Calculated properties

| Compound | Space group | Case | Theory | Remark | Result |
|---|---|---|---|---|---|
| Na1 S1 Tl1 | P3m1 | - | HSE06 | - | electron effective mass 0.24 electron masses |
| Ga1 In2 N3 | P-3m1 | under uniaxial strain of -0.75% in the [0001] direction | PET-OMat-S+D3(BJ) (machine-learned potential) | - | mean lattice thermal conductivity at 300 K 4.466 W/(m K); lattice thermal conductivity across the c axis at 300 K 4.255 W/(m K); lattice thermal conductivity along the c axis at 300 K 4.890 W/(m K); mean lattice thermal conductivity at 300 K with a single isotope of each element 4.472 W/(m K) |
| Bi3 S3 Sb1 Te3 | Pm | under uniaxial strain of -2.4% in the [010] direction, other dimensions fixed | TASK | - | computed smallest direct gap 1.047 eV |
| K6Cd3O | C2/m | - | PBEsol | - | formation energy -0.29 eV per atom |
| Fe5Ni | P4/mmm | - | LDA | not the ground state; doubtful: it includes the strain energy of another functional's geometry | formation energy 0.16 eV per atom |
| CsCl-type cobalt monosilicide | - | -2.25% biaxial strain parallel to (001), zero out-of-plane strain | LDA | - | density of states within about 0.2 eV of the Fermi level 0.985 states/eV per atom; mean Fermi velocity 2.644 10⁵ m/s; spin polarisation near the Fermi level -19.34 %; largest spin moment on one atom 0.155 μB |
| Ge1 Ni1 Ti1 | Pnma | - | PBEsol | - | formation energy -0.75 eV per atom |
| Be3 O5 Zn2 | R3m | - | PBEsol | - | static dielectric constant 9.5 |
| Cd1 Mn1 Se2 | Pmm2 | - | PBEsol | not the ground state | magnetic moment 1.25 μB per atom |
| Cr1 Rh4 | I4/m | under uniaxial strain of -1% in the [100] direction | AM05+SOC | - | magnetic moment 0.31 μB per atom |
| C4 Ta1 Ti2 W1 | R3m | - | PBEsol | - | bulk modulus 313 GPa |
| Al2 Ga1 In1 N4 | C2/m | 7.5 GPa | HSE06 | - | computed smallest direct gap 3.711 eV |
| Ag2 Ga1 La2 Si1 | P3m1 | - | PBEsol | - | elastic constant C33 71.41 GPa; elastic constant C44 32.94 GPa; Drude plasma energy (mean over directions) 2.621 eV; Drude plasma energy (in the basal plane) 2.805 eV; Drude plasma energy (along c) 2.206 eV; resistivity times mean free path, ρλ (mean over directions) 19.65 10⁻¹⁶ Ω m² |
| Cl6 Li1 Na2 Rh1 | R3 | under uniaxial strain of +1.6% in the [0001] direction, other dimensions fixed | r2SCAN+rVV10+SOC | - | energy relative to the unstrained cell 0.441 meV/atom; uniaxial stress, positive in tension 0.378 GPa |
| Ni1 Rh4 | I4/m | 5 GPa | HSE03 | - | volume 12.8 Å³ per atom |
| VO | P4/nmm | +1.5% shear strain between [100] and [001] | HSEsol | - | computed band gap 0.00 eV |
| WPd4 | R-3m | - | r2SCAN+SOC | - | density of states within about 0.2 eV of the Fermi level 1.121 states/eV per atom |
| Mo2 Ni1 Ru3 | P-6m2 | - | HSEsol | - | volume 13.5 Å³ per atom |
| Al1 Mo4 N2 Si1 | P-6m2 | - | PBEsol | - | formation energy -0.28 eV per atom |
| Cd1 Pb2 Sn1 Te4 | P4mm | -2.4% biaxial strain parallel to (110), zero out-of-plane strain | optPBE-vdW | - | density of states within about 0.2 eV of the Fermi level 0.114 states/eV per atom; energy relative to the unstrained cell 14.52 meV/atom; mean in-plane stress, positive in tension -3.016 GPa |
| Pb1 S2 Sn1 | Pm | - | HSE06 | doubtful: it includes the strain energy of another functional's geometry | formation energy -0.47 eV per atom |
| Cd2 Hf1 O4 | C2/m | +2.25% biaxial strain parallel to (001), zero out-of-plane strain | r2SCAN+rVV10 | - | energy relative to the unstrained cell 9.758 meV/atom; mean in-plane stress, positive in tension 4.985 GPa |
| Au1 Cu1 In2 Te4 | I-42m | fixed AgCuIn₂Te₄ cell | HSE06 | - | computed band gap 0.40 eV |
| Cu1 O8 Pt1 Ru2 | Immm | -1.5% biaxial strain parallel to (100), zero out-of-plane strain | r2SCAN | - | density of states within about 0.4 eV of the Fermi level 0.578 states/eV per atom; energy relative to the unstrained cell 7.309 meV/atom; mean in-plane stress, positive in tension -7.846 GPa |